First-principles data

With HSE06-D3(BJ)//r2SCAN+rVV10, we obtain for the etch step (*O)SiF3 + HCOOH(g) → *OH + SiF3(OCHO)(g) (HCOOH breaking the last Si-O back bond; once the site has reacted with 2 HF) on α-cristobalite SiO2(101) surface with 4.9 single silanols/nm² (1.63 nm² cell) (remark: r2SCAN+rVV10 missed its lab check on barriers; a higher saddle may lie on the way; the saddle covers only a later part of the step; the saddle may be that of another motion) an activation barrier (from the adsorbed state) of 1.15 eV, a transition-state energy (relative to the separated reactants) of 0.43 eV and an overall barrier (largest rise from any state to a later one, desorption included) of 1.33 eV.
Calculations on the reaction Ga(CH3)2* + H* → GaCH3* + CH4(g) (elimination from an adsorbed fragment; the group's CH3 leaves with the other site's H) at two bonded surface atoms (Ge-Ga(CH3)2 and Ge-H) on otherwise hydrogen-terminated Ge(110) surface (1.36 nm² cell) with ωB97M-V//r2SCAN+rVV10 (remark: not checked against measurements) yield an activation barrier of 2.16 eV and a reverse barrier (from the adsorbed products) of 1.46 eV.